Q: What does r2SCAN+rVV10 give for monoclinic ZrHg2Tl2I6 (C2/m, No. 12)?
A: The mean Bader charge (Tl) is 0.61 e, the mean Bader charge (Hg) is -0.01 e, the mean Bader charge (Zr) is 2.00 e and the mean Bader charge (I) is -0.53 e.

Task: estimate the r²SCAN result for half-Heusler BiPdY.
Answer: mean Bader charge (Y) 1.72 e, mean Bader charge (Pd) -1.11 e and mean Bader charge (Bi) -0.62 e